First-principles data

formula & symmetry & system & functional & remark & result \\
\hline
amorphous In-Zn oxide (In:Zn = 1:5) & - & O atom (bonded to 3 Zn; 3.44 Å from the defect) at interstitial H (charge +1; as a hydroxyl; nearest metals Zn at 2.4 Å, Zn at 2.5 Å, Zn at 2.5 Å, Zn at 2.6 Å and In at 2.7 Å) & LAK on r2SCAN geometries & such values missed their lab check; a learned potential made the glass & ¹⁷O NMR quadrupolar coupling parameter C_Q 4.14 MHz \\
rutile TiO2 & P42/mnm & Ru on Ti's site, net spin 1 μB at charge +3 and 2 μB at charge +2 & HSE06 + one-dimensional multiphonon theory & depends on the cell's size; the host also self-traps holes; from an extrapolated curve; such values missed their lab check badly, and real capture can be far faster & σ$_{p}$ (direct multiphonon, 300 K, q = +2) 1.1e-16 cm²; σ$_{p}$ (direct multiphonon, 150 K, q = +2) 1.1e-16 cm²; σ$_{p}$ (direct multiphonon, 450 K, q = +2) 1e-16 cm²; nonradiative hole capture coefficient at 300 K, direct multiphonon emission, for a centre initially in charge state +2 7.7e-10 cm³/s; apparent activation energy E$_{σ}$ for hole capture at charge +2, from the cross-section near 300 K 0.00 eV \\
ordered Mg$_{0.75}$Cd$_{0.25}$Te & #215 & Al$_{Mg}$, ordered structure, atoms exchanged with the bulk elements & rev-vdW-DF2 with HSE06 band edges & not checked against measurements & ΔH$_{f}$ (E$_{F}$ = E$_{VBM}$ + E$_{g}$/2) 0.96 eV; defect charge state q (E$_{F}$ at midgap) 1 e \\
4H-SiC(0001), with one OH on each top Si atom & - & ordered monolayer of the aminosilane C12H29NSi (O-H* + R-SiMe2(NMe2) → O-SiMe2R* + HNMe2, R = octyl), 1-molecule cell, 2.44 molecules/nm² & optB88-vdW on rev-vdW-DF2 geometries & not checked against measurements; on the hexagonally stacked one of this polytype's two terraces & ΔE$_{rxn}$ per molecule (vs uncoated surface + gas, negative if favourable) -0.91 eV \\